r2SCAN predicts that a (100)-oriented surface of CsRbOsO4 (I-4, tetragonal) (13.2 Å thick layer) has an E_vac − E_CBM of 3.32 eV.

PBEsol predicts that a (100)-oriented surface of CsGaSe2 (C2/c, monoclinic) (10.5 Å thick layer) has an E_vac − E_CBM of 2.76 eV.

r2SCAN gives a (100)-oriented surface of Cu2GeSe2Te (Imm2, orthorhombic) (8.1 Å thick layer) an E_vac − E_CBM of 4.88 eV.

HSE06 predicts that a (11-20)-oriented surface of Pb3Sn2STe4 (R3m, rhombohedral) (4.4 Å thick layer) has an E_vac − E_CBM of 3.36 eV.

HSE06 predicts that a (001)-oriented surface of LuNbO4 (C2/m, monoclinic) (13.5 Å thick layer) has an E_vac − E_CBM of 3.62 eV.

HSE06 predicts that a (11-20)-oriented surface of RbMnVCl6 (P312, trigonal) (12.6 Å thick layer) has an E_vac − E_CBM of 4.94 eV.

TASK gives a freestanding sheet of WSTe (Imm2, orthorhombic) (number of layers: 2) an E_vac − E_CBM of 3.43 eV.

PBEsol gives a (010)-oriented surface of YS2 (C2/m, monoclinic) (8.5 Å thick layer) an E_vac − E_CBM of 3.28 eV.

rev-vdW-DF2 gives a freestanding sheet of α-SnO (P4/nmm, tetragonal) (number of layers: 3) an E_vac − E_CBM of 3.82 eV. Experiment gives SnO (P4/nmm) an electron affinity of 3.8 eV (printed film about 4 nm thick, UPS).

HLE16 predicts that a (010)-oriented surface of SrCa4O5 (C2/m, monoclinic) (3.4 Å thick layer) has an E_vac − E_CBM of 1.34 eV.

HSE06 gives vanadium substituting for Mo in a sheet of Cu2MoSe4 (1-in-4 replacement) an E_vac − E_CBM of 5.74 eV.

PBEsol predicts that a film, in (110) orientation, of Cs2NaScH6 (roughly 9 angstroms thick) has an E_vac − E_CBM of 2.48 eV.

LAK gives a (100)-oriented surface of Sr2AlGeAs (P21/m, monoclinic) (14.6 Å thick layer) an E_vac − E_CBM of 2.94 eV.

rVV10 predicts that a freestanding sheet of Hf3TiS8 (R-3m, rhombohedral) (number of layers: 3) has an E_vac − E_CBM of 5.74 eV.

HSE06 gives a (010)-oriented surface of M-type GdTaO4 (11.0 Å thick layer) an E_vac − E_CBM of 2.70 eV.

r2SCAN gives a (010)-oriented surface of Ga3AlAs2Sb2 (Cm, monoclinic) (10.5 Å thick layer) an E_vac − E_CBM of 4.15 eV.